Experimentally, HfTiO4 (Pbcn) has a density of 7.21 g/cm³. Within DFT (PBE), HfTiO4 [I41/amd] is found to have a calculated density of 7.835 g/cm³, an average nearest-neighbor distance ⟨dNN⟩ of 2.136 Å, a lattice parameter a of 4.977 Å, a lattice constant c of 9.938 Å and an average distance between Ti and its 8 nearest neighbours of 2.127 Å.